Formula	System	Method	Minimum Bi–Se interatomic distance in charge state +1 [angstrom]	Bismuth displacement from the lattice site in the +1 charge state [angstrom]	Minimum Bi–Se interatomic distance in charge state 0 [angstrom]	Bismuth displacement from the lattice site in the 0 charge state [angstrom]	Minimum Bi–Se interatomic distance in charge state -1 [angstrom]	Bismuth displacement from the lattice site in the -1 charge state [angstrom]
2H-WSe2	bismuth-on-tungsten substitution	DD-RSH-CAM	2.71	0.08	2.70	0.24	2.72	0.25